Calculations on the (010) surface plane of lead tin telluride PbSn2Te3 [Immm] (t_film = 15.9 Å) with HSE yield a calculated lowest direct band-gap energy E_dir of 0.816 eV.
Calculations on the (100) surface plane of rubidium sodium iodide RbNa4I5 [C2/m] (t_film = 13.4 Å) with LDA yield an E_vac − E_VBM of 5.81 eV.
Calculations on a neutral Zr vacancy (site 1 of 2) in Zr2Ti2CrN5 [R3m] (40-atom cell) with HSE yield a total spin moment ms of the cell of 9.329 μ_B and a largest local magnetic moment (spin contribution) of 2.532 μ_B.
With r2SCAN-L, we obtain for Ti5Hf2C2N5 [P-1] a density of states within about 0.4 eV of the Fermi energy of 0.334 states/eV per atom.
Calculations on the (0001) surface plane of Sc-Zr-In compound ScZr3In3 [P63/m] (t_film = 4.9 Å) with r²SCAN yield a work function φ of 4.05 eV.
With HSE06+D3(BJ), we obtain for MoLa4SeS2Te8 [Cm] a magnetic moment of 0.08 μB/atom.
Calculations on Mg substituting for Mo (site 1 of 2) in MoN [P31c] (1 in 24) with r²SCAN yield a density of states within about 0.4 eV of the Fermi energy of 0.377 states/eV per atom.
With r2SCAN+SOC, we obtain for perovskite calcium hafnium sulfide (remark: doubtful: it includes the strain energy of another functional's geometry) a formation energy from the elements of -2.06 eV atom⁻¹.
With HSE, we obtain for MgS [F-43m] a Debye temperature from elastic constants of 380.0 K.
With r²SCAN, we obtain for the Pd-Pt-Co-Al compound Pd3Pt3CoAl2 [Cm] a mean atomic volume of 14.3 Å³/atom.
With SevenNet-l3i5 (machine-learned potential), we obtain for Ca-site La (LaCa) in strontium calcium tantalum oxide Sr2CaTaO6 [P21/c] (sublattice concentration 1/4) a ΔE_sub of -3.11 eV.
With PET-MAD-S 1.6 (machine-learned potential), we obtain for the silver vanadium titanium sulfide Ag2V2TiS6 [C2/m] a Hill shear modulus of 15.87 GPa, a polycrystalline Young's modulus (Hill) of 43.89 GPa, a VRH Poisson's ratio of 0.383, a longitudinal sound velocity vl (polycrystalline) of 4.421 km s⁻¹, a transverse sound velocity vt of the polycrystalline aggregate of 1.927 km s⁻¹ and a Debye temperature from elastic constants of 239.9 K.
With BEEF-vdW, we obtain for the Pd-Au-Ag compound PdAu4Ag3 [I4/mmm] a calculated electronic band gap of 0.00 eV.
Calculations on the calcium mercury iodide CaHgI2 [R-3m] with GGA-PBEsol (remark: doubtful: it relaxed to a cell whose proportions differ from the given one's by over 8%) yield a Debye temperature from elastic constants of 95.91 K.
Calculations on CaSbF6(10-10) [R-3] (t_film = 8.7 Å) with LDA (remark: doubtful: it includes the strain energy of another functional's geometry) yield a surface energy σ of 0.44 J/m^2.
With SevenNet-l3i5 (machine-learned potential), we obtain for a neutral vacancy on the W sublattice (VW) in Ti-W-Al compound Ti3WAl2 [P4/mmm] (24-atom supercell, referenced to the pure elements) an E_form of 2.32 eV.
Calculations on a 2D slab of LuHCl [R-3m] (3L) with r2SCAN+rVV10+SOC yield a cleaving energy of 0.25 J/m^2.
With vdW-DF3-opt2, we obtain for Te substituting for Se (4-fold site) in NaSe2 [I-42d] (1 in 32) (remark: doubtful: it includes the strain energy of another functional's geometry) a ΔE_sub of 0.31 eV.
Calculations on Nb-site Se (SeNb) in fergusonite yttrium orthoniobate [C2/c] (sublattice concentration 1/4) with LDA yield a total spin moment ms of the cell of 1 μ_B and a largest local magnetic moment (spin contribution) of 0.170 μ_B.
Calculations on the (100) surface of Fr2RbNbTe4 [I-42m] (18.4 Å film) with BEEF-vdW (remark: doubtful: the cells may differ in a second way, such as a distortion that only some of them made, so their differences needn't come from the stated change) yield an E_vac − E_VBM of 4.94 eV.
With MACE-MPA-0 (machine-learned potential), we obtain for the (100) surface of La2SnSe5 [Pbam] (12.1 Å film) a surface energy σ of 0.31 J/m^2.
Calculations on PbCuAsO4 [P-1] with WC yield a calculated lowest direct band-gap energy E_dir of 2.110 eV.
Calculations on the (110) surface plane of scandium platinum silicide ScPt2Si [Cmcm] (t_film = 6.9 Å) with LDA (remark: doubtful: it includes the strain energy of another functional's geometry) yield a surface energy σ of 2.28 J/m^2.
Calculations on a neutral vacancy on the Sr sublattice (VSr) in SrGeN2 [I-42d] (32-atom supercell, referenced to the pure elements) with HSE (remark: doubtful: it includes the strain energy of another functional's geometry) yield an E_form of 5.95 eV.
With PET-OMAD-S (machine-learned potential), we obtain for Zn3Se2Te [Cc] a Hill shear modulus of 25.78 GPa, a polycrystalline Young's modulus (Hill) of 67.16 GPa, a VRH Poisson's ratio of 0.303, a longitudinal sound velocity vl (polycrystalline) of 4.062 km s⁻¹, a transverse sound velocity vt of the polycrystalline aggregate of 2.161 km s⁻¹ and a Debye temperature from elastic constants of 248.7 K.
With r2SCAN+rVV10, we obtain for α-elemental iron a density of states within about 0.4 eV of the Fermi energy of 0.756 states/eV per atom, a spin polarization ratio near the Fermi energy of -61.14 % and a largest local magnetic moment (spin contribution) of 2.775 μ_B. Experimentally, it has an ordered moment of 2.18 μB (for Fe, net of 3d and 4s parts, neutron diffraction).
Calculations on a neutral O interstitial (O_i) in silver sulfide AgS2 [P2/c] (S-rich environment, 24 atoms per supercell) with r2SCAN+D3(BJ)-ATM yield an E_form of -0.79 eV.
With r²SCAN, we obtain for a neutral Ge-on-Ni antisite (next to 1 Ge, 4 Ni and 5 Si) in Ni3GeSi2 [P21/m] (24-atom cell) an average outward displacement of the defect's nearest neighbors of 0.066 Å and a displacement d_max of the most displaced host atom of 0.194 Å.
With r2SCAN+SOC, we obtain for the (100) surface plane of zirconium aluminum silicide Zr2AlSi2 [Immm] (t_film = 5.8 Å) a density of states within about 0.2 eV of the Fermi energy of 0.697 states/eV per atom.
Calculations on neutral interstitial Pd (Pd_i) in PdRb2F3Cl [Amm2] (28-atom supercell, referenced to the pure elements) with GGA-PBEsol yield an E_form of 1.87 eV.
Calculations on a neutral Au-on-Y antisite in Y2AuIn8 [Cmmm] (33-atom cell) with LDA yield a density of states within about 0.4 eV of the Fermi energy of 0.396 states/eV per atom.
With r2SCAN+rVV10, we obtain for the Hf-Mn-Sn compound Hf6MnSn2 [P-62m] a density of states within about 0.4 eV of the Fermi energy of 0.794 states/eV per atom.